{"formula": "hexagonal iron monogermanide", "sg": "P6/mmm", "case": "+3% isotropic strain within the (10-10) plane", "xc": "LDA", "electronic density of states near the Fermi level (within about 0.2 eV) [states/eV per atom]": 0.902, "spin polarization ratio near the Fermi energy [%]": -11.49, "maximum atom-resolved spin moment [Bohr magnetons]": 2.038, "expt.": "unstrained FeGe (hexagonal, P6/mmm): ordered moment 1.67 μB (for Fe, 4.2 K)"}
{"formula": "RhCoP", "sg": "F-43m", "xc": "PBEsol+SOC", "electronic density of states near the Fermi level (within about 0.2 eV) [states/eV per atom]": 0.444}
{"formula": "CuAsS", "sg": "P-3m1", "xc": "HSE06", "electronic density of states near the Fermi level (within about 0.2 eV) [states/eV per atom]": 0.206}
{"formula": "MoCuZn", "sg": "P4mm", "xc": "r²SCAN", "electronic density of states near the Fermi level (within about 0.2 eV) [states/eV per atom]": 0.496, "intraband plasma frequency ω_p (isotropic average) [eV]": 6.080, "free-carrier plasma energy in the ab plane [eV]": 6.756, "intraband plasma energy for polarisation parallel to the c axis [eV]": 4.427, "directionally averaged resistivity–mean free path product [10⁻¹⁶ Ω m²]": 9.328, "bulk resistivity × MFP, basal plane [10⁻¹⁶ Ω m²]": 7.848}
{"formula": "MgTiGa2", "sg": "P4/mmm", "case": "+0.8% uniaxial deformation along [001]", "xc": "r²SCAN", "electronic density of states near the Fermi level (within about 0.2 eV) [states/eV per atom]": 0.344, "average Fermi velocity [10⁵ m/s]": 5.653, "energy relative to the unstrained structure [meV atom⁻¹]": 0.522, "uniaxial stress σ (positive in tension) [GPa]": 1.257}
{"formula": "Ba3ZnO", "sg": "Pm-3m", "xc": "GGA-PBEsol", "electronic density of states near the Fermi level (within about 0.2 eV) [states/eV per atom]": 1.032, "G_VRH [GPa]": 14.27, "VRH Young's modulus [GPa]": 37.49, "c11 [GPa]": 49.50, "c12 [GPa]": 25.49, "c44 [GPa]": 16.02}
{"formula": "Ta2Ru", "sg": "P4/mmm", "xc": "r2SCAN+SOC", "electronic density of states near the Fermi level (within about 0.2 eV) [states/eV per atom]": 0.749}
{"formula": "MoPd2", "sg": "I4/mmm", "xc": "optB86b-vdW", "electronic density of states near the Fermi level (within about 0.2 eV) [states/eV per atom]": 0.915, "average Fermi velocity [10⁵ m/s]": 1.997}